Calculated properties

1. PtTe in R-3m: r2SCAN+rVV10 ρ 11.01 g/cm^3, E_hull (compound itself excluded from the hull) 38 meV/atom, cohesive energy (E_coh) 4.60 eV/atom, D(E_F) 0.49 per eV per atom
2. Mn₂O₁₃V₄ in C2/m: r2SCAN+U E_f -2.22 eV/atom
3. alpha-C₃Mg₂: HSE06 hybrid DFT theoretical direct band gap 3.53 eV, ρ 2.24 g/cm^3, E_hull (compound itself excluded from the hull) 162 meV/atom; vs measured: density 2.204 g/cm³ (X-ray)
4. MnO₇P₂Rb₂ in Cm: r2SCAN+U cell volume per atom 18.3 Å3/atom
5. Cd3GaSb3 in P-6m2: r2SCAN+rVV10 total magnetic moment per atom 0.00 μB per atom
6. PbOs2O6 in R-3m: r2SCAN meta-GGA largest atomic magnetic moment 0.90 μB, spontaneous magnetization 0.00 T, min(E_non-FM) − E_FM -137 meV per magnetic atom
7. OV₈ in P4₂/mnm: r2SCAN meta-GGA ρ 6.31 g/cm^3, E_hull (compound itself excluded from the hull) -31 meV/atom, cohesive energy (E_coh) 5.01 eV/atom, D(E_F) 0.81 per eV per atom
8. Ac₃Fe₄LaO₁₂ in P4₂/nmc: HSE06 hybrid DFT cell volume per atom 12.5 Å3/atom
9. B₂CeIr₃ in P6/mmm: r2SCAN meta-GGA incompressibility 259 GPa
10. Hg₅InSr in I-4m2: r2SCAN meta-GGA ρ 10.88 g/cm^3, cohesive energy (E_coh) 1.17 eV/atom, D(E_F) 0.39 per eV per atom
11. Lu₆O₁₁Sr₂ in Cmcm: HSE06 hybrid DFT theoretical direct band gap 3.51 eV, ρ 8.79 g/cm^3, E_hull (compound itself excluded from the hull) 118 meV/atom
12. DyI₆Li₂Na in C2: r2SCAN+rVV10 (remark: 4f moments left out) total magnetic moment per atom 0.00 μB per atom